Computed values

Formula & Symmetry & Case & Method & Remark & Result \\
\hline
Sr3SiO & #62 & +0.75% [100]/[010] shear strain & MACE-MPA-0+D3(BJ) (machine-learned potential) & - & strain-induced change in total energy 0.160 meV atom⁻¹; shearing stress 0.277 GPa \\
In3AlNSb3 & #156 & constrained to the In3AlNAs3 lattice & rev-vdW-DF2 & - & density of electronic states g(E) within roughly 0.2 eV on either side of the Fermi level 0.164 states/eV per atom \\
AgMn2SbTe4 & #121 & constrained to the AgCu2SbTe4 lattice & PBEsol+DMFT & - & largest screened d-shell local moment in the paramagnetic phase 4.687 μB; maximum instantaneous local moment of a d shell 4.722 μB \\
USbAsO6 & - & sheet, biaxial strain ε∥ = +2% & MGGAC & doubtful & electron affinity χ 4.89 eV \\
Mg4Hg2STe5 & #156 & under 3 GPa & GGA-PBEsol & - & V/N 23.9 Å³/atom \\
Mg2Ta2O7 & C2/m & -1.5% uniaxial strain along [100] & rev-vdW-DF2 & - & average electron effective mass 1.78 m₀ \\
BaIrGeO6 & #149 & - & r2SCAN meta-GGA & doubtful: the average over energy may be far from the value at the Fermi level itself, and can even change the other way & density of electronic states g(E) within roughly 0.2 eV on either side of the Fermi level 0.180 states/eV per atom \\
TiSi2O6 & #5 & +3.6% [001]/[010] shear strain & r2SCAN meta-GGA & - & strain-induced change in total energy 1.323 meV atom⁻¹; shearing stress 0.841 GPa \\
Rh3Zn2Bi & #164 & - & HSE06 hybrid DFT & - & calculated band-gap energy 0.00 eV \\
Na2MgTiS4 & #121 & - & r2SCAN meta-GGA & - & average electron effective mass 1.41 m₀ \\
ordered Cs0.5Na0.5CdP & #99 & - & GGA-PBEsol & - & bulk modulus B0 26 GPa \\
Li2MgSiS4 & #82 & under biaxial strain of -1% in the (001) plane & HSE06 hybrid DFT & - & calculated band-gap energy 4.57 eV \\
Ba2TiSnO6 & #123 & +3.6% [001]/[110] shear strain & HSE06 hybrid DFT & doubtful & harmonic mean of the directional hole effective masses 1.113 m₀ \\
Sc6GeTe3Se2 & #12 & - & MACE-MPA-0 (machine-learned potential) & - & polycrystalline shear modulus in the Voigt-Reuss-Hill approximation 40.46 GPa; isotropic Young's modulus in the Voigt–Reuss–Hill (VRH) scheme 100.0 GPa; Hill-averaged Poisson ratio 0.236; longitudinal wave velocity of the polycrystalline aggregate 4.719 km s⁻¹; polycrystalline shear wave velocity 2.774 km s⁻¹; Debye temperature ΘD from the average sound velocity 320.8 K \\
Pt2Au3 & #166 & under 2 GPa & r2SCAN meta-GGA & - & V/N 16.4 Å³/atom \\
CrPt5P & #123 & - & DFT-LDA & doubtful & E_MAE (easy axis > 0) -0.295 meV atom⁻¹; MAE density (easy axis if positive) -3.266 MJ/m³ \\
AgTlO2 & #166 & - & r2SCAN meta-GGA & - & stiffness matrix element C13 82.90 GPa; stiffness matrix element C33 263.3 GPa; stiffness matrix element C44 5.81 GPa; Hill-averaged Poisson ratio 0.415 \\
Cr3Al2B2 & Cmmm & +1% biaxial strain in the (001) plane & r2SCAN meta-GGA & not the ground state & a 2.963 angstrom; lattice parameter b 17.29 angstrom; cell length c 2.936 angstrom; mass per unit volume 5.114 g cm⁻³; avg. NN distance rNN 2.152 angstrom; shortest bond length from Al to its first coordination sphere 2.275 angstrom \\
Mo4AlGeC2 & #187 & constrained to the Nb4AlGeC2 lattice & r2SCAN meta-GGA & - & calculated band-gap energy 0.00 eV \\
scheelite-type BaWO4 & - & under biaxial strain of -1% in the (100) plane & HSE06 hybrid DFT & - & calculated band-gap energy 6.32 eV \\
half-Heusler TiPtGe & - & +2.4% biaxial strain in (110), no Poisson relaxation & r2SCAN meta-GGA & - & calculated smallest valence-to-conduction band gap at the same k-point 1.781 eV \\
HfMn2P2 & I4/mmm & - & optPBE-vdW & - & density of electronic states g(E) within roughly 0.2 eV on either side of the Fermi level 0.714 states/eV per atom \\
ordered AlSb0.25As0.75 & #38 & - & MACE-MPA-0 (machine-learned potential) & - & polycrystalline shear modulus in the Voigt-Reuss-Hill approximation 30.52 GPa; isotropic Young's modulus in the Voigt–Reuss–Hill (VRH) scheme 80.08 GPa; Hill-averaged Poisson ratio 0.312; empirically estimated Vickers hardness 4.609 GPa; longitudinal wave velocity of the polycrystalline aggregate 5.411 km s⁻¹; polycrystalline shear wave velocity 2.829 km s⁻¹ \\
ZrNbSi4C6 & #25 & - & GGA-PBEsol & - & E_f -0.06 eV per atom \\